DFT results

formula & symmetry & case & method & result \\
\hline
LaHf3 & No. 65 & - & HSE & volume 25 Å³/atom \\
Ta3VC2Si2 & No. 6 & - & r²SCAN & theoretical band gap 0.0 eV \\
K5AuAs2 & No. 166 & - & TPSSh & theoretical smallest direct gap 1.557 eV \\
InAlPSb & No. 25 & -3% biaxial strain in the (001) plane & SevenNet-l3i5+D3(BJ) (machine-learned potential) & energy relative to the unstrained cell 12.47 meV/atom; mean in-plane stress, positive in tension -2.466 GPa \\
Ti2PtNiGe2 & No. 160 & - & AM05 & electron effective mass 2.37 m_e \\
Ru2NiCu & R-3m & - & HSE & volume 12 Å³/atom \\
Fr2MnI2Cl4 & No. 139 & +1% biaxial strain in the (001) plane & optB88-vdW+U & largest spin moment on one atom 3.892 μB \\
Ba2AgAuAs2 & P-6m2 & - & WC & density of states within about 0.2 eV of the Fermi level 0.048 states/eV per atom \\